Computed values

## KPdH (Cmcm), (100) surface, 13.6 Å film
HSE06 results
valence band maximum below the vacuum level: 3.85 eV

## NbMoS₂Se₂ (Cm, no. 8), 2D form, 1 monolayer
rVV10 results
remark: doubtful
work function φ: 5.62 eV

## TiNbWAl₉ (Cm, no. 8), Hf-for-Nb substitution (Hf_Nb), 1 of 5 replaced
r2SCAN+SOC results
remark: doubtful: it includes the strain energy of another functional's geometry
substitutional energy: 0.32 eV

## TiF, O substituting for F in a sheet, 1 in 18
r2SCAN results
cell parameter a: 2.957 Å
out-of-plane distance between the outermost atoms: 4.582 Å
avg. dopant–NN distance (3 neighbors): 1.936 Å
relative change in area per atom: 0.321 %

## La₅Ru₂Au (Fmmm, no. 69), neutral Au-on-Ru antisite defect (Au_Ru), 32-site supercell
r2SCAN+SOC results
N(E) within ~0.4 eV of EF: 0.926 states/eV per atom

## Y₈C₄Bi (C2/m, no. 12), neutral vacancy on the Y sublattice (V_Y) (site 4 of 4), 26-atom host supercell, chemical potentials taken from the elemental phases
r2SCAN results
formation enthalpy: 2.92 eV

## Mg₂FeCo₃ (R-3m, no. 166), neutral vacancy on the Fe sublattice (V_Fe), 24-site supercell
TASK results
N(E) within ~0.4 eV of EF: 0.650 states/eV per atom
spin polarization around the Fermi energy: -53.34 %
total magnetic moment per cell: 27.76 μ_B
maximum local spin moment: 2.994 μ_B

## LiRuF6 (P312), neutral Xe interstitial, 24-atom cell
MS-B86bl results
total magnetic moment per cell: 6.999 μ_B
maximum local spin moment: 2.087 μ_B

## B20 cobalt monosilicide, Be-for-Si substitution (Be_Si), 12.5% Be doping
PBEsol+DMFT results
maximum dynamically screened moment of a d shell in the paramagnetic state: 0.173 μ_B
max. d-shell μ_inst: 1.292 μ_B

## Sc₂ZnAl(110) slab (P4/mmm, no. 123), slab thickness = 4.7 Å
mBEEF results
remark: doubtful: it includes the strain energy of another functional's geometry
γ_surf: 1.36 J/m^2

## PtNi3Al4 (I4/mmm)
PBEsol results
N(E) within ~0.4 eV of EF: 0.439 states/eV per atom

## Ba2GeTe4 (P21/m)
PBEsol results
mean atomic volume: 36.5 Å3/atom

## BaMgBi₂O₅ (Immm, no. 71)
MACE-MPA-0 (machine-learned potential) results
E_form: -1.95 eV/atom

## Zr3Ti3GeSi2 (P31m)
PBEsol results
N(E) within ~0.4 eV of EF: 0.777 states/eV per atom

## L21 HfCu₂Al, neutral vacancy on the Cu sublattice (V_Cu), 32-site supercell
r2SCAN results
N(E) within ~0.4 eV of EF: 0.277 states/eV per atom

## TiTa5W6 (Immm), (001) surface, 20.3 Å film
HSE06 results
work function φ: 5.02 eV

## YbCuAl₂ (C2/m, no. 12), neutral Al-on-Yb antisite defect (Al_Yb) (20-fold site), 36-site supercell
HSE06 results
N(E) within ~0.4 eV of EF: 0.343 states/eV per atom

## Ti₅Te₄ (I4/m, no. 87), Br-for-Te substitution (Br_Te), 1 of 12 replaced
r2SCAN+rVV10 results
N(E) within ~0.4 eV of EF: 0.804 states/eV per atom

## davemaoite (monocalcium silicate) (Pm-3m, no. 221), Bi-for-Si substitution (Bi_Si), 1 of 8 replaced
optPBE-vdW results
total magnetic moment per cell: 0.924 μ_B
maximum local spin moment: 0.286 μ_B

## Cd₂ZnSe₃, (110) slab, approximately 8 Å in thickness, {21-30}-oriented in the parent hexagonal frame, sulfur in place of the outermost selenium
LDA results
valence band maximum below the vacuum level: 6.12 eV

## Ta₄VMo, (110) slab, about 9 Å thick, with niobium in place of the outermost vanadium
HSE06 results
computed band gap: 0.00 eV

## plumbous oxide (I4/m, no. 87), neutral native Pb interstitial (Pbᵢ), 24-site supercell, μ_Pb at the Pb-rich limit
r2SCAN results
remark: doubtful: it includes the strain energy of another functional's geometry
formation enthalpy: 2.11 eV

## CaZnGe (P63/mmc), neutral Ca vacancy, 24-atom cell
r2SCAN+SOC results
N(E) within ~0.4 eV of EF: 0.385 states/eV per atom

## LaMn₂BSi₂ (P4/mmm, no. 123), Ga-for-B substitution (Ga_B), 1 of 4 replaced
r2SCAN+rVV10 results
substitutional energy: 1.36 eV

## BaCaZnBi₂(100) slab (Cmc2₁, no. 36), slab thickness = 7.1 Å
r2SCAN results
computed band gap: 0.47 eV

## CaY2Cu (P4/mmm), (110) surface, 12.4 Å film
LDA results
N(E) within ~0.2 eV of EF: 1.172 states/eV per atom

## VAu(010) slab (P2₁/m, no. 11), slab thickness = 5.5 Å
HSEsol+SOC results
remark: doubtful: it includes the strain energy of another functional's geometry
γ_surf: 1.54 J/m^2

## BaPt2Zn4 (P42/mnm)
MACE-MPA-0 (machine-learned potential) results
bulk elastic modulus: 74 GPa

## TiV2NiSi2 (R-3m), neutral Ti vacancy, 24-atom cell
LDA results
N(E) within ~0.4 eV of EF: 1.220 states/eV per atom

## Cu3Au-type PtCu₃, Cr-for-Pt substitution (Cr_Pt), 1 of 8 replaced
AM05 results
spin polarization around the Fermi energy: 8.35 %
total magnetic moment per cell: 4.379 μ_B
maximum local spin moment: 3.457 μ_B

## BaMg₂AgZn(100) slab (I4mm, no. 107), slab thickness = 4.6 Å
rev-vdW-DF2 results
work function φ: 3.01 eV

## manganese mononitride (I4/m, no. 87)
HISS results
computed band gap: 0.00 eV